RPBE ΔSCF on r2SCAN+rVV10 geometries run on pristine RuAl(110), surface Ru atom (bonded to 6 Al and 4 Ru, and to N of the adsorbate; 0.1 Å above the adsorbate-free surface's top heavy atom; one of 2 alike) beside intact adsorbed benzotriazole, surface coverage 1.00 nm⁻² (remark: its lab check passed, but had no case like this; its calibration, in a metal, may not carry over) finished: core-level Ru 3d5/2 binding energy (from the Fermi level, calibrated to one measured line) = 278.86 eV